Calculated properties

## germanium, Bi–vacancy pair (BiGe–VGe), at the measured lattice, charge 0, spin 1/2, about Cs symmetry, nucleus: Ge with 3 Ge at 2.47 to 2.50 Å, with the most spin, mean of 2 alike
r2SCAN on HSE06 geometries results
remark: probably depends on the cell's size; sensitive to the k-mesh
local spin population from Voronoi analysis: 0.164 electrons

## MgO (space group Fm-3m), Sc on Mg's site next to a vacancy of O, charge 0, spin 1/2, about C2v symmetry, nucleus: Sc with 5 O at 2.13 to 2.25 Å, part of the defect and with the most spin
DD-PBE0 on HSE06 geometries results
local spin population from Voronoi analysis: 0.681 electrons

## gallium arsenide, N–Sn defect pair (NAs–SnGa), charge 0, spin 1/2, about C3v symmetry, nucleus: Sn with 1 N at 2.37 Å and 3 As at 2.67 to 2.68 Å, part of the defect, 2.37 Å from the atom with the most spin
DD-PBE0 on HSE06 geometries results
remark: a mean over unlike nuclei or directions
local spin population from Voronoi analysis: 0.179 electrons

## aluminum nitride, Mo on the Al site (MoAl), charge -1, spin 2, about C1 symmetry, nucleus: Al with 4 N at 1.86 to 1.91 Å, 3.17 Å from the atom with the most spin
DD-PBE0 on HSE06 geometries results
local spin population from Voronoi analysis: 0.019 electrons

## 4H-silicon carbide, Cl–Ti defect pair (ClC–TiSi), 4H polytype, charge +2, spin 1/2, on the quasi-cubic site of C and the quasi-cubic site of Si, about Cs symmetry, nucleus: Si with 4 C at 1.82 to 1.91 Å, 3.23 Å from the atom with the most spin, mean of 2 alike
DD-PBE0 on HSE06 geometries results
local spin population from Voronoi analysis: 0.006 electrons

## ordered Hf₀.₅Zr₀.₅O₂ (space group Pc), F–Y defect pair (FO–YZr), polar orthorhombic phase, Hf and Zr in alternate (001) planes, charge -1, spin 1/2, on the O site with 1 Hf and 2 Zr at a mean 2.11 Å, about C1 symmetry, nucleus: Hf with 7 O at 2.06 to 2.23 Å, 3.39 Å from the atom with the most spin
PBEsol on HSE06 geometries results
remark: this charge is never the stable one
local spin population from Voronoi analysis: 0.026 electrons

## indium phosphide, N–P defect pair (NP–PIn), charge +1, spin 1/2, about C3v symmetry, nucleus: In with 4 P at 2.54 to 2.61 Å, 7.05 Å from the atom with the most spin, mean of 3 alike
PBEsol on HSE06 geometries results
remark: this charge is never the stable one
local spin population from Voronoi analysis: 0.006 electrons

## β-silicon nitride (space group P6₃/m), Mg–P defect pair (MgSi–PSi), charge 0, spin 1/2, about C1 symmetry, nucleus: P with 4 N at 1.57 to 1.69 Å, part of the defect, 3.56 Å from the atom with the most spin
DD-PBE0 on HSE06 geometries results
local spin population from Voronoi analysis: 0.001 electrons

## monoclinic HfO2 (space group P21/c), Os on Hf's site, charge +2, spin 1, about C1 symmetry, nucleus: Os with 7 O at 1.88 to 2.09 Å, part of the defect and with the most spin
PBEsol on HSE06 geometries results
local spin population from Voronoi analysis: 1.182 electrons

## hexagonal lanthana (space group P-3m1), Bi on the La site (BiLa), charge +1, spin 1/2, about C3v symmetry, nucleus: La with 7 O at 2.37 to 2.77 Å, 4.67 Å from the atom with the most spin, mean of 3 alike
DD-PBE0 on HSE06 geometries results
remark: this charge is never the stable one
local spin population from Voronoi analysis: 0.000 electrons

## zirconium silicate (space group I4₁/amd), La–vacancy defect pair (LaZr–VO), charge +2, spin 1/2, about C1 symmetry, nucleus: Si with 4 O at 1.61 to 1.65 Å, 2.89 Å from the atom with the most spin
PBEsol on HSE06 geometries results
remark: the defect's images may have set the spin's place
local spin population from Voronoi analysis: -0.002 electrons

## silicon, Au–Na defect pair (Au(Si)–Naᵢ), charge -1, spin 1/2, about C1 symmetry, nucleus: Si with 4 Si at 2.35 to 2.36 Å, 3.83 Å from the atom with the most spin
PBEsol on HSE06 geometries results
local spin population from Voronoi analysis: 0.026 electrons

## gallium phosphide, Si–vacancy defect pair (SiGa–VGa), charge -1, spin 1/2, about C1 symmetry, nucleus: P with 3 Ga at 2.31 to 2.33 Å, 3.63 Å from the atom with the most spin
r2SCAN on HSE06 geometries results
local spin population from Voronoi analysis: 0.019 electrons

## tetragonal rutile tin dioxide, Ni on the Sn site (NiSn), charge -1, spin 3/2, about D2h symmetry, nucleus: Sn with 6 O at 2.03 to 2.09 Å, 3.68 Å from the atom with the most spin, mean of 4 alike
PBEsol on HSE06 geometries results
remark: the ground state is unsure
local spin population from Voronoi analysis: 0.003 electrons

## β-Ga2O3 (space group C2/m), Fe on Ga's site next to Zn on Ga's site, charge -1, spin 5/2, on the Ga site with 4 O at a mean 1.84 Å and the Ga site with 6 O at a mean 2.00 Å, about C1 symmetry, nucleus: Fe with 6 O at 1.88 to 2.17 Å, part of the defect and with the most spin
r2SCAN on HSE06 geometries results
local spin population from Voronoi analysis: 4.173 electrons

## carbon (space group Fd-3m), substitutional In dopant (InC), charge +1, spin 1, about C3v symmetry, nucleus: C with 4 C at 1.52 to 1.55 Å, 2.28 Å from the atom with the most spin, mean of 6 alike
r2SCAN on HSE06 geometries results
local spin population from Voronoi analysis: 0.039 electrons